Calculated properties

| Formula | Space group | Functional | Remark | Result |
|---|---|---|---|---|
| cubic vacancy-ordered double perovskite rubidium hexaiodostannate(IV) | - | r2SCAN+rVV10 | has imaginary modes; may be too low, without LO-TO splitting | high-frequency edge of the phonon DOS 183 1/cm |
| ErTaO4 (erbium orthotantalate) | C2/c | r2SCAN | - | high-frequency edge of the phonon DOS 843 1/cm; maximum ω_LO(Γ) 835 1/cm; ⟨ω_ph⟩ 364 1/cm; Debye temperature θ_D from the average phonon frequency 699 K; width of the largest phonon bandgap 0 1/cm; zero-point energy (ZPE) 67.7 meV/atom |
| Mg2CdO3 | Cc | r2SCAN | - | high-frequency edge of the phonon DOS 655 1/cm; maximum ω_LO(Γ) 655 1/cm; ⟨ω_ph⟩ 355 1/cm; Debye temperature θ_D from the average phonon frequency 682 K; width of the largest phonon bandgap 12 1/cm; zero-point energy (ZPE) 66.1 meV/atom |
| Bi2Sn3S8 | C2/m | r2SCAN+rVV10 | has imaginary modes; may be too low, without LO-TO splitting | high-frequency edge of the phonon DOS 332 1/cm |
| Cd4Te3Se | Pmm2 | r2SCAN+rVV10 | - | high-frequency edge of the phonon DOS 188 1/cm; maximum ω_LO(Γ) 188 1/cm; ⟨ω_ph⟩ 106 1/cm; Debye temperature θ_D from the average phonon frequency 204 K; width of the largest phonon bandgap 0 1/cm; zero-point energy (ZPE) 19.7 meV/atom |
| ordered W0.5Mo0.5TeSe | P-6m2 | r2SCAN+rVV10 | - | high-frequency edge of the phonon DOS 297 1/cm; ⟨ω_ph⟩ 173 1/cm; Debye temperature θ_D from the average phonon frequency 332 K; width of the largest phonon bandgap 0 1/cm; zero-point energy (ZPE) 32.2 meV/atom; c_v at 298 K 0.202 kJ/(kg K) |
| Mg3TeSe2 | Cc | r2SCAN+rVV10 | - | high-frequency edge of the phonon DOS 329 1/cm; maximum ω_LO(Γ) 329 1/cm; ⟨ω_ph⟩ 181 1/cm; Debye temperature θ_D from the average phonon frequency 348 K; width of the largest phonon bandgap 81 1/cm; zero-point energy (ZPE) 33.7 meV/atom |
| BaSi7P10 | P1 | r2SCAN | - | high-frequency edge of the phonon DOS 538 1/cm; maximum ω_LO(Γ) 535 1/cm; ⟨ω_ph⟩ 302 1/cm; Debye temperature θ_D from the average phonon frequency 579 K; width of the largest phonon bandgap 27 1/cm; zero-point energy (ZPE) 56.1 meV/atom |